When phosphorus incorporated on the selenium sublattice (site 4 of 4) in a sheet of TaZr3Se8 (12.5% P) is calculated with r2SCAN+SOC (remark: doubtful), the workfunction is 5.74 eV. We ran DFT (r2SCAN) on a (001)-oriented slab of InPd (about 10 Å thick, with Sn for the outermost In) and found that its workfunction is 4.34 eV. When a (110) slab of CuNiYMg (F-43m) (11.4 Å film) is calculated with hybrid DFT (HSE06), the workfunction is 3.15 eV. We ran HSEsol on a (101) slab of Zn4CuHf5 (P4/mmm) (9.5 Å film) and found that its workfunction is 4.07 eV. We ran HISS on a (101) slab of Al4Ti2Hf (I4/mmm) (16.6 Å film) and found that its workfunction is 4.50 eV. We ran vdW-DF on a (11-20) slab of Al6Cu2CoRh (P3m1) (6.1 Å film) and found that its workfunction is 4.42 eV. We ran BEEF-vdW on a (10-10) slab of Zr3Hf2N4 (P-3m1) (5.6 Å film) and found that its workfunction is 3.89 eV. When a (100) slab of GaPtMg2Sr (I4mm) (4.4 Å film) is calculated with DFT (r2SCAN), the workfunction is 2.77 eV. We ran DFT (r2SCAN) on a (101)-oriented slab of Pb2AlHf5 (about 7 Å thick, with Ge for the outermost Pb) and found that its workfunction is 3.67 eV. We ran DFT (PBEsol) on the (110) surface of ZrNi5Al4 (P4/mmm) (8.2 Å film) and found that its workfunction is 4.47 eV. When the (100) surface of V5Si (Cmmm) (6.1 Å film) is calculated with MVS, the workfunction is 5.05 eV. When the (010) surface of Fe4Ni5 (Immm) (17.6 Å film) is calculated with DFT (r2SCAN) (remark: doubtful: a label or description may not fit the structure that was computed), the workfunction is 4.17 eV. We ran hybrid DFT (HSE06) on a (110) slab of B2 ZnSc (4.7 Å film) and found that its workfunction is 3.71 eV. When a (110) slab of CoIr2Ru (P4/mmm) (7.5 Å film) is calculated with BLYP, the workfunction is 4.49 eV. We ran r2SCAN+SOC on a (001) slab of In2AuPd8 (Immm) (18.0 Å film) and found that its workfunction is 4.75 eV. We ran hybrid DFT (HSE06) on a (10-11) slab of Mo3N2 (R-3c) (8.3 Å film) and found that its workfunction is 4.07 eV.